DFT results

GGA-PBEsol gives Zr diffusion along the Σ5(310)[001] STGB in fcc Rh (remark: the same calculation in r2SCAN missed its lab check; may depend on the cell's width) an E_segr vs the solute in its ground-state site in bulk Rh (<0 = bound) of -1.01 eV.

r²SCAN predicts that Zn,O-codoped wurtzite Al0.67Sc0.33N with 8.33% of the cation sites occupied by Zn and 8.33% of the anion sites by O (stress-free, one quasi-random Al28Sc16Zn4N44O4 cell, uniform polarization reversal through the layered hexagonal structure) (remark: the same calculation in r2SCAN+rVV10 missed its lab check; real films switch at far lower fields) has a homogeneous-switching coercive field from the path's steepest slope, forward of 13.2 MV/cm and an intrinsic coercive field for backward switching, from the steepest slope of the energy path of 12.3 MV/cm.

r2SCAN+rVV10 predicts that the reaction Zn-O + HBr → Zn-Br + H-O of one molecule with one Zn-O bond in a-InGaZnO4 (at one 2.05 Å bond picked for a low transition state, with the attacked Zn bonded to 4 O, and the leaving O to 2 Ga and 2 Zn at angles of 99°, 113° and 126° to the bond, in the product) (remark: a learned potential made the glass; other bonds change too; the molecule falls apart with no barrier) has a Zn–O distance (attacked atom to leaving atom) of 3.02 Å, an interatomic distance from the attacked Zn center to the Br of the reacting molecule of 2.38 Å, a distance between the Br of the molecule and the transferred H of 2.25 Å and an O···H distance (leaving atom to transferred atom) of 0.98 Å.

detailed balance with unit sticking on r2SCAN+rVV10//rev-vdW-DF2 predicts that C2H6 on the Al/Cu-terminated (101) facet of the θ phase of CuAl2 (remark: the same calculation in rev-vdW-DF2 missed its lab check on binding energies) has a log10 of the rate constant for desorption in s⁻¹ at 200 °C of 11.9, a log10 of the rate constant for desorption in s⁻¹ at 300 °C of 12.1 and a log10 of the rate constant for desorption in s⁻¹ at 400 °C of 12.2.

r²SCAN gives hexagonal tungsten carbide in P-6m2 (WC-type structure, in tension along [2-1-13], other stresses relaxed) (remark: past the first instability in r2SCAN) a volume change at 15% tensile strain of 9.0 %, a volume change at 17.5% tensile strain of 10.3 % and a volume change at 20% tensile strain of 11.4 %.

ωB97M-V/SMD//B3LYP-D4 predicts that the first intermediate in the aqueous cleavage of the Si-Si bond of SiH(OH)2-SiH3 (a cluster model of silicon) by HF2⁻ with NH4⁺ (3 further explicit waters, etchant at 1 mol/L, its parts already together, associative path; at this point: adduct) has a Wiberg bond index of the Si–Si bond to the leaving group of 0.90, a net atomic charge of the silicon centre from intrinsic atomic orbitals of 1.28 e, a net atomic charge of the leaving Si from IAO population analysis of 0.27 e and a Wiberg bond order (WBO) of the new silicon–fluorine bond of 0.42.

r2SCAN-D4/SMD//B3LYP-D4 predicts that Si(OSiH3)(OH)2–OSiH3 + H2O (aqueous Si–O cleavage, SiO2 cluster model) (2 further explicit waters, in pure water, an alternative to the lowest path found, associative path) (remark: this method missed its lab check) has a Gibbs free energy barrier at 25 °C (largest rise from the reactants or any preceding minimum) of 76.3 kJ/mol.

HSE gives interstitial H near SiO2-covered polar faces of GaN (4.8 Å into the GaN from interface 2, the N face, (000-1), of GaN against SiO2, bonded to 1 N at charge +1, bonded to 3 Ga at charge -1) (remark: one site in one model) a minimum bond length at the H atom (H–Ga bond), charge state -1 of 1.798 Å.

transition-state theory on r2SCAN+rVV10 gives the reaction O-H* + Nb(OEt)5 → O-Nb(OEt)4* + EtOH (first ligand exchange) on hydroxylated α-Al2O3(0001), with 15.3 bridging OH per nm² (1.37 nm² cell) (remark: this method missed its lab check on barriers; the products lie above the transition state) a log10 of the rate constant (s⁻¹) for reaction from the adsorbed state at 100 °C of 6.7, a log10 of the rate constant (s⁻¹) for reaction from the adsorbed state at 200 °C of 8.0, a log10 of the rate constant (s⁻¹) for reaction from the adsorbed state at 300 °C of 8.8 and a log10 of the rate constant (s⁻¹) for reaction from the adsorbed state at 400 °C of 9.4.

harmonic transition-state theory on optB88-vdW//rev-vdW-DF2 predicts that the reaction Ru(Me-amd)2(CO)2* → Ru(CH3NC(CH3)NCH2)(Me-amd)(CO)2* + H* on Ru/Si-terminated CsCl-type RuSi(110) (Me-amd: N,N'-dimethylacetamidinate) (remark: the same calculation in rev-vdW-DF2 missed its lab check on barriers; the barrier may be too low, as DFT didn't follow the whole path) has a log10 k_fwd (s⁻¹) at 200 °C of 2.6, a log10 k_fwd (s⁻¹) at 300 °C of 4.2, a log10 k_fwd (s⁻¹) at 400 °C of 5.3, a base-10 logarithm of the per-site reverse rate constant in s⁻¹ at 300 °C and unit coverages of -6.6 and a log10 of the reactive sticking coefficient at 300 °C of -6.4.

RPBE gives a onefold-coordinated O atom bonded to a single Al near the interface of amorphous Al2O3 on monolayer MoS2 (0.9 Å into the amorphous Al2O3 from interface 2, total charge 0, reaction: O-H → bare O + H on a nearby anion) (remark: one path at one site in one model; not checked against measurements) an energy of the final state relative to the initial state of 2.90 eV.

PBEsol on HSE06 geometries predicts that the Ca-Mg pair (Ca_Ga–Mg_Ga) in gallium nitride (charge 0, spin 1, about C1 symmetry, nucleus: N with 3 Ga at 1.95 to 1.99 Å and 1 Ca at 2.27 Å, 3.85 Å from the atom with the most spin) has an isotropic hyperfine parameter A_iso of ¹⁴N of 5.62 MHz, a ¹⁴N anisotropic hyperfine constant b (A∥ = a + 2b) of 8.38 MHz, a ¹⁴N nuclear quadrupole coupling constant of 0.41 MHz and a spin-up minus spin-down electron count in the atom's Voronoi cell of 0.362 electrons.